{"formula": "molybdenum hemicarbide", "sg": "Pbcn", "case": "Cd in solid solution, rich limits from the elemental reference phases or the onset of spontaneous vacancy formation, neglecting secondary compound phases", "xc": "optB86b-vdW on r²SCAN geometries", "remark": "the same calculation in r2SCAN missed its lab check", "equilibrium activation energy for diffusion by the Mo vacancy mechanism, relative to its most stable site (Mo-rich limit) [eV]": 5.24, "equilibrium Ea for Mo-vacancy-assisted diffusion from the ground-state site, C-rich [eV]": 4.96}
{"formula": "MoC", "sg": "P-6m2", "case": "dissolved Ag, rich limits set by the pure elements or spontaneous vacancies, ignoring other compounds", "xc": "optB86b-vdW on r²SCAN geometries", "remark": "the same calculation in r2SCAN missed its lab check", "equilibrium activation energy for diffusion by the Mo vacancy mechanism, relative to its most stable site (Mo-rich limit) [eV]": 8.55, "equilibrium Ea for Mo-vacancy-assisted diffusion from the ground-state site, C-rich [eV]": 8.10}
{"formula": "trimolybdenum silicide", "sg": "Pm-3n", "case": "Sn in solid solution, rich limits from the elemental reference phases or the onset of spontaneous vacancy formation, neglecting secondary compound phases", "xc": "optB86b-vdW on r²SCAN geometries", "remark": "the same calculation in r2SCAN missed its lab check; this route is in doubt", "equilibrium activation energy for diffusion by the Mo vacancy mechanism, relative to its most stable site (Mo-rich limit) [eV]": 6.65, "equilibrium Ea for Mo-vacancy-assisted diffusion from the ground-state site, Si-rich [eV]": 4.62}